Calculated properties

[r2SCAN+D3(BJ)-ATM] barium oxide (BaO) [P63/mmc], (10-10) face, 11.7 Å thick: specific surface energy = 0.57 J/m²
[r2SCAN] MgScGa [P63/mmc], (10-10) face, 12.3 Å thick: specific surface energy = 1.67 J/m²